{"formula": "a-InGaZnO4 (low density, 5.53 g/cc)", "case": "Zn atom (with a share of the trapped electrons; neighbours O at 1.84, 2.06 and 2.11 Å; nearest metal In at 2.43 Å; 3.86 Å from the defect) at an O vacancy holding one H (charge -1; as H on metal; the missing O was bonded to 3 In and 1 Ga; nearest metals Ga at 1.9 Å, In at 2.6 Å, In at 2.7 Å, In at 3.1 Å and Ga at 3.2 Å)", "xc": "HSE06 ΔSCF on r²SCAN geometries", "remark": "not checked against measurements; a learned potential made the glass; metals trap two of the electrons, and in HSE06 such forms are almost never as stable as charge +1; includes a lasting rearrangement of the glass; without the cell's charged background, about 0.2 eV higher per unit of positive charge", "E_B(Zn 2p) − ⟨E_B(Zn 2p, defect-free film)⟩ [eV]": -0.21}